Calculated properties

At the PBEsol ΔSCF on HSE06 geometries level, a Si atom (bonded to 1 B at 2.08 Å and 3 Si at 2.32 to 2.37 Å; bonded to the added B; 1.9 Å into the Si from the interface) at a Si dangling bond (backed by two Si and one O) with B in place of the Si (charge 0; 0.9 Å into the Si from the interface) in a stack of Si(001) with an overlayer of HfO₂ (remark: atoms' shifts narrowly missed their lab check; one small model of the interface; the frozen core made Si's shifts 12% too large in test molecules) shows a Si 2p binding energy shift with respect to the average in the interior of defect-free silicon of -0.18 eV, an initial-state part of ΔEB(Si 2p) w.r.t. the mean EB of interior sites in the Si with the defect absent of -0.30 eV and a final-state shift ΔEFS(Si 2p) from the mean line inside defect-free Si of 0.12 eV.

According to PBEsol ΔSCF on r2SCAN geometries, vanadium (V, which isn't a vacancy) on Hf's site in HfSiO4 (space group I41/amd) (charge +1, atom: Si with 4 O at 1.62 to 1.66 Å, 3.5 Å from the defect) (remark: such values missed their lab check; the frozen core may make Si's shifts 10 to 20% too large) has a Si 2p binding energy shift with respect to the pristine bulk of 0.37 eV.

According to HSE06 ΔSCF, a Si atom (bonded to 3 C at 1.90 to 1.96 Å and 1 Si at 2.52 Å; 2.2 Å from the defect's centre; 0.6 Å into the 4H-SiC from the interface) at an O vacancy with added H (charge -1; 0.8 Å into the amorphous SiO2 from the interface) in a stack of SiO2 on 4H-SiC(11-20) (remark: atoms' shifts narrowly missed their lab check; one small model of the interface; its carriers may lie in a trap of the stack's own; the passivant doesn't stay bonded at the defect; the frozen core made Si's shifts 12% too large in test molecules) has a Si 2p CLS vs. the mean BE inside defect-free 4H-SiC of -0.57 eV.

At the HSE06 ΔSCF level, a Si atom (bonded to 4 O at 1.60 to 1.68 Å; 4.1 Å from the defect's centre; 0.9 Å into the amorphous SiO2 from the SiO2/Hf0.5Zr0.5O2 interface nearest the channel's lower face) at interstitial H (charge +1; 1.2 Å into the amorphous SiO2 from the SiO2/Hf0.5Zr0.5O2 interface nearest the channel's lower face) in a stack of Hf₀.₅Zr₀.₅O₂/SiO₂/(001) Si heterostructure (remark: atoms' shifts narrowly missed their lab check; one small model of the interface; the frozen core made Si's shifts 12% too large in test molecules) shows a Si 2p core-level shift (CLS) referenced to the same atom in the defect-free cell of 0.30 eV.